Calculated properties

Ba2BeGe3 (space group P6/mmm) / r2SCAN+rVV10 / D<sub>calc</sub> 5.46 g/cm^3 / E<sub>hull</sub> (compound itself excluded from the hull) 19 meV atom⁻¹ / crystal binding energy relative to isolated atoms 3.97 eV atom⁻¹ / DOS(E<sub>F</sub>) 0.28 per eV per atom
trigonal HfNi<sub>3</sub>Al<sub>2</sub> (space group #164) / r²SCAN / D<sub>calc</sub> 8.61 g/cm^3 / E<sub>hull</sub> (compound itself excluded from the hull) 38 meV atom⁻¹ / crystal binding energy relative to isolated atoms 5.20 eV atom⁻¹ / DOS(E<sub>F</sub>) 0.26 per eV per atom